[HSE06+D3(BJ)] TaSn2PtSe8 (Pm), sheet, 1 layer: work function = 5.28 eV
[hybrid DFT (HSE06)] tetragonal TiCo2Al3 (P4/mmm), (110)-oriented surface, 4.0 Å film (remark: doubtful: it includes the strain energy of another functional's geometry): surface energy = 1.56 J/m²
[HSEsol] tetragonal Ni9Ge2As (P4/mmm), silicon incorporated on the germanium sublattice (Si_Ge), 1 in 8 (remark: doubtful: the average over energy may be far from the value at the Fermi level itself, and can even change the other way): density of states within about 0.4 eV of the Fermi level = 0.302 states/eV per atom
[DFT (r2SCAN)] tetragonal YNi2SiP (I4mm): lattice constant a = 3.885 Å, lattice constant c = 9.460 Å
[TM] PtSbAs (P21/c), (001) surface, 9.4 Å film: work function = 4.81 eV
[DFT-PBEsol] tetragonal Li4IrO4 (I4/m) (remark: not the ground state): shear modulus (Hill average) = 23.22 GPa, Young's modulus (Hill average) = 61.28 GPa, elastic constant C11 = 68.26 GPa, elastic constant C12 = 37.34 GPa, elastic constant C13 = 63.18 GPa, elastic constant C33 = 107.4 GPa
[DFT (r2SCAN)] orthorhombic Sc2ZrNiCu2Al3 (Amm2), neutral carbon interstitial (C_i), 36-atom cell, from the pure elements: formation energy = 0.10 eV
[DFT (r2SCAN)] orthorhombic IrNi5PtAg (I212121) (remark: doubtful): net magnetic moment = 0.62 μB per atom